We ran DFT (LDA) on MoNbSi2V (Cmmm) (remark: doubtful: it includes the strain energy of another functional's geometry) and found that its mixing enthalpy with respect to P4/mbm Nb2MoSi2 and P4/mbm V2MoSi2 is 17.17 meV per atom.